Computed values

## monoclinic C8H13ClN4O3 (C2)
r²SCAN+rVV10 results
Bader partial charge averaged over C sites: 0.75 e
Bader partial charge averaged over H sites: 0.29 e
Bader partial charge averaged over O sites: -1.28 e
Bader partial charge averaged over N sites: -1.30 e
Bader partial charge averaged over Cl sites: -0.76 e

## hexagonal Ag2P3O9 (P63/mcm)
r2SCAN meta-GGA results
Bader partial charge averaged over Ag sites: 1.00 e
Bader partial charge averaged over P sites: 3.86 e
Bader partial charge averaged over O sites: -1.51 e